Relaxed structures from a DFT study of an N vacancy near the interface of Si3N4 on Si(111)

They can include metastable forms and reference structures, such as a clean host or a free molecule. Learned potentials proposed many of the starting structures, and made any amorphous part.

A periodic cell (H50N165Si344, charge -1), relaxed in HSE06:
559
Lattice="11.5491 13.3358 0 -11.5491 13.3358 0 -0.9832 0.6514 26.3475" pbc="T T T"
Si -4.11 6.506 0.45
Si 1.614 3.394 0.495
Si -0.4 6.692 0.45
Si 1.614 16.721 0.501
Si -4.111 19.839 0.457
Si -0.4 20.019 0.468
Si 3.613 6.928 0.552
Si 1.783 10.186 0.621
Si 3.614 20.258 0.569
Si -5.852 10.204 0.706
Si 5.687 10.206 0.713
Si -0.323 13.65 0.73
Si 11.227 13.656 0.73
Si -6.263 16.937 0.705
Si 5.284 16.935 0.704
Si 1.783 23.519 0.655
Si -8.055 13.526 0.772
Si 3.493 13.522 0.761
Si -2.222 10.236 0.919
Si -2.226 23.572 0.929
Si -2.201 3.392 0.995
Si -2.199 16.721 1
Si 7.486 13.519 1.147
Si 1.646 5.694 1.18
Si -0.224 9.004 1.248
Si -4.057 13.519 1.15
Si 1.648 19.02 1.189
Si -0.229 22.334 1.261
Si -4.065 8.851 1.392
Si 7.478 8.852 1.39
Si 3.68 9.106 1.443
Si -7.859 9.103 1.45
Si -9.97 12.399 1.493
Si -6.078 12.401 1.547
Si 1.579 12.395 1.487
Si -6.103 19.103 1.521
Si 5.452 19.098 1.525
Si -2.213 5.672 1.588
Si 5.466 12.403 1.554
Si -8.058 15.724 1.569
Si 3.493 15.717 1.571
Si -4.28 15.812 1.613
Si 7.267 15.812 1.612
Si -2.216 19 1.595
Si -0.22 2.419 1.718
Si -0.219 15.746 1.724
Si -2.111 12.42 1.802
Si 9.435 12.427 1.796
Si 1.67 5.7 3.668
Si -0.221 9.019 3.712
Si 1.673 19.025 3.671
Si -0.221 22.349 3.715
Si -4.095 8.982 3.797
Si 7.45 8.982 3.792
Si 3.632 9.059 3.811
Si 3.641 22.391 3.813
Si -2.194 5.719 3.93
Si -9.914 12.397 3.864
Si -6.058 12.407 3.89
Si 1.631 12.394 3.864
Si 5.481 12.409 3.897
Si -7.989 15.726 3.913
Si 3.555 15.72 3.921
Si -2.193 19.048 3.932
Si -6.036 19.088 3.885
Si 5.515 19.085 3.89
Si -0.243 2.391 4.03
Si -0.242 15.714 4.035
Si -4.156 15.753 3.951
Si 7.381 15.753 3.955
Si -2.118 12.389 4.085
Si 9.428 12.394 4.078
Si 1.693 7.913 4.545
Si 1.698 21.241 4.536
Si 3.568 4.624 4.628
Si -2.143 7.955 4.627
Si -4.12 11.247 4.612
Si 7.425 11.25 4.601
Si -7.972 11.272 4.616
Si 3.569 11.273 4.628
Si 3.571 17.954 4.636
Si -2.146 21.286 4.62
Si -0.229 4.641 4.663
Si -6.02 7.957 4.681
Si 5.524 7.96 4.673
Si -0.211 11.209 4.697
Si -9.876 14.595 4.742
Si -6.06 14.622 4.712
Si 5.478 14.619 4.734
Si -4.129 17.963 4.713
Si -0.227 17.964 4.658
Si 7.422 17.964 4.717
Si -0.212 24.546 4.683
Si -2.212 14.636 4.766
Si 1.672 14.587 4.76
Si 9.334 14.644 4.751
Si 1.689 7.921 6.947
Si 1.695 21.244 6.931
Si -0.257 4.626 7.034
Si -2.167 7.948 6.995
Si -6.031 7.957 7.035
Si 5.514 7.957 7.027
Si -7.953 11.273 6.962
Si -4.129 11.277 6.991
Si -0.234 11.268 7.042
Si 3.58 11.273 6.978
Si 7.411 11.277 6.976
Si -7.965 17.938 7.013
Si -0.256 17.942 7.024
Si 3.587 17.934 7.025
Si -2.169 21.275 6.984
Si -0.232 24.604 7.022
Si -4.109 4.618 7.062
Si -9.871 14.605 7.086
Si -6.033 14.617 7.061
Si -2.208 14.61 7.117
Si 1.67 14.598 7.111
Si 5.489 14.611 7.092
Si 9.335 14.622 7.098
Si -4.107 17.95 7.055
Si -2.191 10.175 7.746
Si -2.194 23.51 7.71
Si 1.694 23.478 7.72
Si 1.653 3.509 7.842
Si -4.108 6.845 7.801
Si -0.234 6.846 7.793
Si 3.603 6.81 7.797
Si 1.685 10.149 7.763
Si -6.044 10.185 7.813
Si 5.497 10.186 7.805
Si -11.811 13.511 7.838
Si -7.938 13.47 7.802
Si 3.607 20.145 7.805
Si -4.111 20.177 7.787
Si -0.232 20.161 7.76
Si -2.189 3.503 7.868
Si -4.141 13.485 7.889
Si -0.262 13.502 7.884
Si 3.585 13.454 7.862
Si 7.405 13.488 7.87
Si -6.023 16.846 7.85
Si -2.19 16.832 7.869
Si 1.656 16.843 7.857
Si 5.529 16.845 7.869
Si -2.195 23.511 10.032
Si 1.693 23.51 10.044
Si -2.188 10.188 10.075
Si 1.678 10.18 10.097
Si -7.916 13.458 10.135
Si -0.231 20.149 10.108
Si -4.131 20.161 10.135
Si -2.205 3.48 10.245
Si 1.641 3.51 10.214
Si -4.13 6.834 10.152
Si 3.624 6.779 10.162
Si -0.235 6.855 10.152
Si -6.043 10.186 10.18
Si 5.494 10.181 10.169
Si 3.574 13.43 10.217
Si -11.805 13.544 10.208
Si -5.987 16.841 10.232
Si -2.206 16.808 10.245
Si 1.641 16.848 10.234
Si 3.626 20.119 10.175
Si -4.135 13.469 10.29
Si -0.273 13.527 10.265
Si 7.395 13.478 10.261
Si 5.56 16.838 10.255
Si -0.248 22.409 10.715
Si -7.983 9.023 10.843
Si 3.563 9.011 10.848
Si -0.254 9.11 10.831
Si -7.941 15.692 10.828
Si 3.603 15.685 10.848
Si -4.098 22.397 10.83
Si -2.189 5.741 10.878
Si -4.09 9.066 10.87
Si -9.855 12.392 10.876
Si 9.373 12.363 10.88
Si -2.192 19.07 10.869
Si 1.681 5.742 10.992
Si -2.182 12.353 10.977
Si 1.633 12.359 11.04
Si 1.685 19.086 11.014
Si -0.28 2.434 11.111
Si -6.074 12.362 11.127
Si 5.473 12.355 11.122
Si -0.28 15.772 11.129
Si -5.999 19.051 11.092
Si 5.552 19.057 11.108
Si -4.115 15.684 11.154
Si 7.446 15.68 11.162
Si -0.274 22.414 13.004
Si -0.25 9.191 13.145
Si -7.945 15.682 13.127
Si 3.596 15.695 13.142
Si -4.141 22.411 13.146
Si -2.183 5.813 13.194
Si 3.489 9.008 13.161
Si -4.127 9.1 13.193
Si 9.391 12.338 13.201
Si -9.874 12.449 13.214
Si -2.192 19.135 13.189
Si 3.482 22.383 13.157
Si -2.052 12.27 13.304
Si 1.78 5.76 13.365
Si 1.652 12.411 13.426
Si 1.775 19.141 13.404
Si -0.303 2.554 13.545
Si -5.947 19.059 13.532
Si -6.139 12.312 13.564
Si 5.433 12.309 13.551
Si 7.466 15.637 13.637
Si -4.107 15.659 13.616
Si -0.32 15.897 13.557
Si 5.602 19.081 13.551
Si -2.142 8.059 13.889
Si -2.178 21.376 13.872
Si -0.191 24.588 13.886
Si -6.099 8.104 14.004
Si 5.464 8.063 13.992
Si 7.474 11.239 14.011
Si -4.066 11.285 14.023
Si -9.882 14.702 14.023
Si 1.54 7.989 14.063
Si 1.663 14.709 14.054
Si -7.896 17.808 14.079
Si 3.656 17.827 14.089
Si 1.534 21.4 14.075
Si -0.248 4.999 14.186
Si -8.154 11.125 14.175
Si 3.461 11.084 14.18
Si -2.09 14.415 14.234
Si -0.252 18.361 14.202
Si -3.907 4.652 14.326
Si 9.53 14.391 14.293
Si -6.236 14.549 14.334
Si 5.318 14.547 14.336
Si -3.917 17.987 14.328
Si -0.002 11.2 14.573
H 7.659 11.04 15.481
H -3.965 11.058 15.499
N -1.807 8.171 15.612
N 5.479 8.591 15.641
N -6.174 8.693 15.632
N -1.876 21.555 15.594
N 0.149 24.558 15.626
N -9.603 14.804 15.733
N -8.015 17.227 15.691
N 3.56 17.235 15.695
N -0.53 5.801 15.807
N 1.15 8.236 15.824
N 3.151 10.354 15.793
N -8.55 10.455 15.816
N 1.949 14.845 15.76
H -4.425 15.461 15.808
H 7.11 15.469 15.798
N -0.552 19.213 15.811
N 1.032 21.769 15.794
N 9.844 13.575 15.856
N -1.844 13.76 15.852
N -3.454 4.781 16.022
H -2.12 9.048 16.014
N -3.459 18.132 16.026
H -2.186 22.449 15.959
N -6.782 14.584 16.063
N 4.783 14.573 16.066
H -5.415 8.362 16.222
Si 1.438 9.982 16.159
H -5.352 21.495 16.214
Si -0.363 7.531 16.312
Si -8.213 15.592 16.304
Si 3.357 15.601 16.311
Si -0.427 20.952 16.308
Si 1.329 23.443 16.32
H -10.02 14.132 16.377
H 1.558 14.129 16.378
Si -0.692 12.507 16.485
Si -1.832 4.975 16.623
Si 4.412 9.494 16.627
Si -7.251 9.575 16.633
Si -1.837 18.353 16.635
H -0.304 3.151 16.664
H -0.3 16.522 16.654
Si -0.582 25.73 16.661
N -4.393 15.572 16.819
N 7.166 15.571 16.808
N -1.276 3.358 16.854
N -1.259 16.75 16.877
Si -2.853 13.443 17.193
Si 8.768 13.359 17.201
N -4.556 13.033 17.286
N 7.049 13.006 17.273
Si -4.436 17.27 17.26
Si 7.117 17.265 17.259
Si -7.514 17.731 17.281
Si 4.051 17.742 17.285
Si -5.632 14.497 17.377
Si 5.946 14.482 17.372
H 3.28 7.589 17.515
H -3.346 7.897 17.521
H 3.532 12.325 17.477
N -5.909 17.94 17.512
N 5.655 17.954 17.517
H 3.237 20.964 17.522
H -3.359 21.25 17.549
N -1.926 11.964 17.58
H -8.029 12.419 17.586
N 0.625 13.033 17.605
H 2.016 5.465 17.668
N 5.276 10.528 17.686
N -6.334 10.571 17.69
N -10.896 13.053 17.73
H 2.021 18.77 17.675
N -1.873 25.244 17.671
N 3.725 8.46 17.789
N 3.659 21.845 17.801
N 0.97 10.383 17.867
N -8.289 16.215 17.891
N 3.283 16.229 17.892
N 2.952 5.53 18.047
N -0.671 8.104 18.034
Si -4.943 11.513 18.039
Si 6.635 11.497 18.048
N 2.958 18.877 18.044
N -0.701 21.499 18.045
N 0.996 23.739 18.022
N -1.983 5.797 18.132
H 0.341 13.89 18.074
N -1.987 19.165 18.149
H -11.242 13.882 18.205
Si -1.902 2.703 18.292
Si -1.894 16.063 18.296
Si -2.253 7.429 18.366
N 3.217 12.108 18.416
N -2.168 14.396 18.448
N 9.393 14.366 18.441
Si -2.268 20.789 18.398
N -3.694 10.37 18.501
N 7.873 10.361 18.547
N -8.327 12.156 18.518
N -3.369 3.603 18.643
Si 1.535 11.913 18.581
N -3.367 16.961 18.642
Si -9.992 11.935 18.711
H -1.485 5.368 18.903
H -1.504 18.718 18.919
Si 0.109 9.345 18.954
N -6.427 14.771 19.02
N 5.14 14.773 19.01
Si 0.096 22.677 19.04
Si 4.451 11.137 19.135
Si -2.294 11.246 19.063
Si -2.291 24.554 19.147
H 0.146 3.519 19.156
Si -7.095 11.153 19.187
H 0.148 16.867 19.175
Si -7.102 8.383 19.302
Si 4.462 8.366 19.309
N -0.592 2.889 19.436
N -5.41 8.114 19.36
N -0.591 16.234 19.446
N -5.398 21.442 19.391
N -5.66 12.058 19.5
N 5.873 12.064 19.471
H 7.335 14.417 19.535
Si -7.787 15.896 19.453
Si 3.777 15.9 19.451
Si -4.185 9.253 19.648
H -4.22 14.432 19.554
Si -4.19 22.588 19.687
Si 3.087 5.579 19.753
Si 3.093 18.916 19.753
N -1.183 10.179 19.932
Si -2.858 14.012 19.945
Si 8.69 14.002 19.946
H -9.92 15.107 19.929
H 1.642 15.098 19.906
N -3.058 7.778 19.967
N -3.055 21.117 20.006
N -1.191 23.496 20.014
Si -3.751 4.172 20.173
N 3.718 7.123 20.163
N 4.136 9.809 20.248
Si -5.964 13.584 20.168
Si 5.59 13.584 20.156
Si -3.753 17.511 20.178
N 3.719 20.465 20.158
N -4.927 5.415 20.295
N 1.207 9.02 20.28
N -7.421 9.81 20.272
N 1.519 11.968 20.345
N -2.954 12.331 20.272
N 8.596 12.328 20.319
N -7.479 17.498 20.279
N 4.077 17.501 20.278
N -4.93 18.752 20.307
N -10.04 11.963 20.447
N 1.19 22.335 20.357
N 1.529 6.116 20.53
Si -4.702 7.017 20.459
N -9.108 15.321 20.499
N 2.445 15.33 20.484
N 1.541 19.443 20.546
Si -4.696 20.349 20.488
Si 2.201 7.704 20.805
H -2.453 7.886 20.787
Si 2.212 21.026 20.835
H -2.446 21.223 20.822
N -2.259 4.521 20.933
N -2.261 17.856 20.943
Si -1.171 3.158 21.006
Si -1.173 16.49 21.015
N -4.342 9.93 21.186
N 7.204 9.937 21.22
N 4.372 12.986 21.246
N -2.374 15.15 21.167
N 9.175 15.152 21.156
N -4.772 16.572 21.233
N 6.779 16.574 21.233
Si -6.035 17.749 21.228
Si 5.519 17.753 21.225
Si 1.363 10.504 21.294
N -7.176 12.966 21.267
Si 1.365 23.82 21.374
Si -8.778 12.513 21.618
Si 2.76 12.534 21.555
N -4.972 13.989 21.566
N 6.583 13.985 21.557
Si -1.328 10.113 21.719
Si -3.81 11.548 21.666
Si 7.74 11.55 21.713
N 0.336 3.92 21.788
N 0.34 17.251 21.797
Si -1.334 23.44 21.79
Si 0.669 5.581 21.898
Si 0.67 18.911 21.91
Si -7.778 9.648 22.034
Si 3.758 9.667 22.006
Si -3.934 15.296 21.974
Si 7.616 15.296 21.971
N -5.004 7.355 22.133
Si -9.465 15.298 22.212
Si 2.071 15.311 22.196
N -5.011 20.693 22.157
N -8.804 10.937 22.337
N 2.732 10.961 22.274
N 2.705 8.288 22.356
N 2.724 21.601 22.384
Si -2.111 5.04 22.521
N -0.835 6.21 22.519
Si -4.936 8.98 22.521
N 0.158 10.442 22.457
N -2.42 11.174 22.545
Si -2.113 18.374 22.529
N -0.835 19.544 22.528
Si -4.958 22.318 22.543
N 0.151 23.772 22.523
Si -6.053 13.137 22.567
Si 5.485 13.145 22.554
N -2.43 24.503 22.604
N -1.925 8.708 22.714
N 2.421 13.685 22.734
N -9.118 13.678 22.772
N -1.938 22.035 22.762
N -6.348 18.318 22.878
N 5.201 18.323 22.873
N -5.011 11.885 22.981
N 6.523 11.896 22.996
H 2.608 5.499 23.108
N -6.459 9.547 23.056
N 5.064 9.564 23.052
H 2.603 18.823 23.123
N -10.938 15.265 23.192
N 0.604 15.262 23.193
N 3.332 16.035 23.245
N -3.482 5.513 23.319
N 1.688 5.899 23.278
N -8.206 16.028 23.256
N -3.482 18.847 23.329
N 1.684 19.225 23.294
N -1.594 3.615 23.401
Si -5.078 6.117 23.382
N -1.593 16.951 23.409
Si -5.081 19.447 23.396
Si 0.104 3.531 23.489
Si 0.104 16.864 23.498
Si -1.066 7.492 23.631
Si -2.63 9.936 23.738
N -3.735 15.243 23.672
N 7.814 15.241 23.671
Si -1.066 20.813 23.657
Si 1.968 7.561 23.756
Si 1.97 20.883 23.78
Si -2.652 23.257 23.789
N -4.241 9.54 24.048
N -6.577 13.903 24.013
N 4.959 13.911 23.996
Si -8.242 14.413 24.029
Si 3.292 14.411 24.004
Si -7.145 17.187 24.008
Si 4.4 17.188 24.002
N 0.422 8.228 24.11
Si 0.192 9.965 24.125
Si -5.587 10.653 24.053
Si 5.934 10.663 24.061
N 0.423 21.546 24.141
N -4.274 22.878 24.075
Si 0.182 23.28 24.18
Si -2.42 2.675 24.586
Si -5.186 14.861 24.564
Si 6.355 14.859 24.555
Si -2.42 16.006 24.59
N -1.373 10.187 24.862
H 2.023 11.21 24.937
Si 0.593 15.048 24.898
Si -10.952 15.058 24.9
N -5.945 16.315 24.889
N 5.602 16.315 24.879
N -1.387 23.498 24.91
Si -3.185 5.711 24.999
H 3.888 8.013 24.952
H -9.538 11.199 24.961
Si -3.187 19.037 25.01
H 3.894 21.328 24.968
N -4.805 6.459 25.148
N -1.861 6.887 25.117
N -1.861 20.208 25.137
N 0.638 3.498 25.162
N 2.959 7.663 25.156
N 1.13 10.841 25.233
H -6.58 12.246 25.21
H 4.942 12.257 25.218
N 0.638 16.823 25.17
H -5.261 16.988 25.23
H 6.286 16.987 25.22
N -4.806 19.786 25.159
N 2.961 20.988 25.175
H -1.414 11.11 25.273
H -8.16 18.91 25.319
H 3.384 18.905 25.323
N 1.123 24.165 25.27
H -1.425 24.423 25.317
N -1.189 1.48 25.353
N -6.461 11.246 25.372
N 5.061 11.256 25.378
N -9.381 14.334 25.384
N 2.166 14.322 25.371
N -1.192 14.808 25.354
N -7.663 18.031 25.394
N 3.885 18.028 25.393
N -3.003 4.044 25.595
H -3.877 13.323 25.612
H 7.657 13.316 25.606
N -3.001 17.371 25.601
H -3.4 11.272 25.831
H 8.146 11.271 25.839
N -4.471 14.1 25.868
N 7.057 14.089 25.86
